Simulation summary

crystal, symmetry, case, method, remark, result
InN3Sc2, C2/m, +3% [010]/[100] shear strain, DFT (PBEsol), -, elastic strain energy 4.677 meV/atom; shear stress 4.275 GPa
Cd2SSe, P4/mmm, -0.8% uniaxial strain along [001], PBEsol+SOC, -, elastic strain energy 0.473 meV/atom; uniaxial tensile stress (negative in compression) -0.895 GPa
GeRu4Si3, R3, (0001) in-plane biaxial strain of -1.5%, r2SCAN meta-GGA, -, elastic strain energy 8.804 meV/atom; average in-plane stress (σ_xx + σ_yy)/2 (tensile > 0) -7.074 GPa
Ge2SiSn, P3m1, +3% axial strain in the [11-20] direction, PET-OMat-S (machine-learned potential), -, elastic strain energy 6.131 meV/atom; uniaxial tensile stress (negative in compression) 2.541 GPa
AgNaSe, P4/nmm, (001) in-plane biaxial strain of -1.5%, MACE-MPA-0 (machine-learned potential), -, elastic strain energy 1.733 meV/atom; average in-plane stress (σ_xx + σ_yy)/2 (tensile > 0) -0.863 GPa
orthorhombic perovskite magnesium metagermanate, -, "+1% (001) biaxial strain, out-of-plane dimension fixed", SevenNet-l3i5 (machine-learned potential), -, elastic strain energy 2.623 meV/atom; average in-plane stress (σ_xx + σ_yy)/2 (tensile > 0) 4.291 GPa
Ge2SiP3, -, "sheet, +3% biaxial strain in its plane", DFT (PBE), -, elastic strain energy 16.62 meV/atom; average in-plane stress (tensile positive) 2.659 N/m
Bi3SbTe6, -, "sheet, -1.2% biaxial strain in its plane", DFT (PBEsol), -, elastic strain energy 2.345 meV/atom; average in-plane stress (tensile positive) -0.909 N/m
B2NP, P3m1, +0.5% uniaxial strain along [1-100], MACE-MPA-0 (machine-learned potential), -, elastic strain energy 0.143 meV/atom; uniaxial tensile stress (negative in compression) 1.021 GPa
HfO8TiZr2, Cmmm, (001) in-plane biaxial strain of -2%, DFT (PBE), -, elastic strain energy 11.15 meV/atom; average in-plane stress (σ_xx + σ_yy)/2 (tensile > 0) -7.091 GPa
Mn2Cu2GeSb, Pmm2, +2% biaxial strain in the (100) plane, PET-OMat-S (machine-learned potential), -, elastic strain energy 4.413 meV/atom; average in-plane stress (σ_xx + σ_yy)/2 (tensile > 0) 2.171 GPa
α-Bi2Rh, -, "+3% (001) biaxial strain, out-of-plane dimension fixed", SevenNet-0 (machine-learned potential), -, elastic strain energy 26.36 meV/atom; average in-plane stress (σ_xx + σ_yy)/2 (tensile > 0) 5.128 GPa
RuCo2Cu, Cm, +3% biaxial strain in the (100) plane, SevenNet-0 (machine-learned potential), -, elastic strain energy 17.47 meV/atom; average in-plane stress (σ_xx + σ_yy)/2 (tensile > 0) 7.438 GPa
half-Heusler BiNiY, F-43m, (001) in-plane biaxial strain of +1.5%, revPBE, -, elastic strain energy 5.670 meV/atom; average in-plane stress (σ_xx + σ_yy)/2 (tensile > 0) 2.545 GPa
SiO2, I4/mmm, -1% uniaxial strain along [100], DFT (PBEsol), -, elastic strain energy -0.050 meV/atom; uniaxial tensile stress (negative in compression) 0.056 GPa
BN2Sc, Cm, (100) in-plane biaxial strain of +1.6%, DFT (PBEsol), -, elastic strain energy 6.171 meV/atom; average in-plane stress (σ_xx + σ_yy)/2 (tensile > 0) 6.440 GPa
Ge3O8Ti, C2/m, (010) in-plane biaxial strain of +1%, rigid-ion Morse (force field), -, elastic strain energy 2.771 meV/atom; average in-plane stress (σ_xx + σ_yy)/2 (tensile > 0) 4.493 GPa
Co2O4PdPt, C2/m, +3% axial strain in the [001] direction, DFT (PBE), doubtful, elastic strain energy 7.135 meV/atom
boron thiophosphate, I222, (001) in-plane biaxial strain of +1.2%, CHGNet 0.3.0+D3(BJ) (machine-learned potential), doubtful: it relaxed to a cell whose proportions differ from the given one's by over 8%, elastic strain energy 0.283 meV/atom; average in-plane stress (σ_xx + σ_yy)/2 (tensile > 0) 0.182 GPa
CdMgO3Zn, Cm, (001) in-plane biaxial strain of +1.5%, DFT (PBEsol), -, elastic strain energy 2.358 meV/atom; average in-plane stress (σ_xx + σ_yy)/2 (tensile > 0) 2.000 GPa
rhombohedral molybdenum(IV) sulfide, -, +2% axial strain in the [0001] direction, DFT-LDA, -, elastic strain energy 1.136 meV/atom; uniaxial tensile stress (negative in compression) 1.022 GPa
CoSiTi, P-62m, -1.5% axial strain in the [0001] direction, PET-OMat-S (machine-learned potential), -, elastic strain energy 1.463 meV/atom; uniaxial tensile stress (negative in compression) -2.359 GPa
GeSi, Amm2, (100) in-plane biaxial strain of +2.4%, PBE+SOC, -, elastic strain energy 13.13 meV/atom; average in-plane stress (σ_xx + σ_yy)/2 (tensile > 0) 3.854 GPa
Cu2O, Pn-3m, "+4.5% uniaxial strain along [110], other dimensions held", DFT (PBEsol), -, elastic strain energy 8.123 meV/atom; uniaxial tensile stress (negative in compression) 5.823 GPa
MoSe8TaW2, Pmm2, (010) in-plane biaxial strain of +2%, PBE+D3(BJ), -, elastic strain energy 10.55 meV/atom; average in-plane stress (σ_xx + σ_yy)/2 (tensile > 0) 4.144 GPa
zinc telluride, F-43m, "+1.6% (001) biaxial strain, out-of-plane dimension fixed", PET-OMAD-S (machine-learned potential), -, elastic strain energy 4.635 meV/atom; average in-plane stress (σ_xx + σ_yy)/2 (tensile > 0) 1.585 GPa
Cd3Mn2Te5, R-3m, +0.75% axial strain in the [11-20] direction, MACE-MPA-0 (machine-learned potential), not the ground state, elastic strain energy 0.222 meV/atom; uniaxial tensile stress (negative in compression) 0.350 GPa
CrN3TiZr, Imm2, (001) in-plane biaxial strain of -1%, SevenNet-0 (machine-learned potential), -, elastic strain energy 2.302 meV/atom; average in-plane stress (σ_xx + σ_yy)/2 (tensile > 0) -3.480 GPa
SnO, -, "sheet, +2% biaxial strain in its plane", DFT-LDA, -, elastic strain energy 7.196 meV/atom; average in-plane stress (tensile positive) 1.561 N/m
InAlPSb, P-4m2, -3% uniaxial strain along [100], WC, -, elastic strain energy 6.545 meV/atom; uniaxial tensile stress (negative in compression) -2.457 GPa
α-germanium monotelluride, R3m, (0001) in-plane biaxial strain of -2%, DFT-LDA, -, elastic strain energy 7.302 meV/atom; average in-plane stress (σ_xx + σ_yy)/2 (tensile > 0) -2.284 GPa
PSe3Sr, P2_1/c, "+1.5% (001) biaxial strain, out-of-plane dimension fixed", DFT (PBE), -, elastic strain energy 1.401 meV/atom; average in-plane stress (σ_xx + σ_yy)/2 (tensile > 0) 0.763 GPa